Simulation summary

Formula, Space group, Method, Result
Tl2PoCl6, P21/c, r2SCAN+rVV10, avg. Bader charge (Tl) 0.79 e; avg. Bader charge (Po) 1.99 e; avg. Bader charge (Cl) -0.60 e
Sr3TiNb2O9, P-3m1, r2SCAN+U, μ_Ti 0.06 μB